First-principles data

[hybrid DFT (HSE06)] cubic In2O3, substitutional Cu impurity at the In site (Cu_In), charge 0, spin 1, on the In site with 6 O at a mean 2.18 Å, about S6 symmetry, nucleus: In with 6 O at 2.18 to 2.19 Å, 5.07 Å from the atom with the most spin, mean of 6 alike (remark: the isotropic part lacks core polarization): ¹¹⁵In isotropic hyperfine constant = -3.08 MHz, b(¹¹⁵In) (A∥ = a + 2b) = 0.10 MHz
[hybrid DFT (HSE06)] InGaZnO4 in P2/m, #10, vacant In site neighboring a substitutional Si impurity at the Ga site (Va_In–Si_Ga), Ga and Zn ordered in rows, charge -1, spin 1/2, on the In site with 6 O at a mean 2.19 Å, about C1 symmetry, nucleus: In with 6 O at 2.13 to 2.23 Å, 5.1 Å from the atom with the most spin (remark: the isotropic part lacks core polarization): ¹¹⁵In isotropic hyperfine constant = -6.30 MHz, b(¹¹⁵In) (A∥ = a + 2b) = 0.21 MHz